Computed values

Compound & Space group & Case & Functional & E − E(R3m order, 40% unlike pairs) [meV/atom] \\
\hline
WSTe & R3m & ordering with R3m symmetry, 55% of pairs unlike & PBE+D3(BJ) & -10.69 \\